Compound & Symmetry & Case & Method & Ionisation energy [eV] \\
\hline
BiF$_{2}$Cl & - & thin (001)-oriented layer, ~14 Å thick, indexed on the ordered crystal's axes, outermost F replaced by H & r2SCAN & 6.01 \\
(001) monazite-type PbSeO$_{4}$ surface & - & film thickness 3.5 Å & r2SCAN+rVV10 & 7.56 \\
(100) AgCd$_{2}$GaSe$_{4}$ surface & I$\bar{4}$2m & film thickness 15.0 Å & r2SCAN & 6.12 \\
Y2OBr2 & - & sheet & AM05 & 4.11 \\
Sb2Te3 & P-3m1 & sheet, 1 layer & HISS & 5.37 \\
MgS & P63mc & (10-10) surface, 10.4 Å film & HSE06@PBE & 5.02 \\
(010) BaMgF$_{4}$ surface & Cmc2$_{1}$ & film thickness 21.9 Å & r2SCAN & 8.51 \\
(11$\bar{2}$0) MgSc$_{2}$MnO$_{6}$ surface & R$\bar{3}$ & film thickness 7.9 Å & PBEsol & 5.37 \\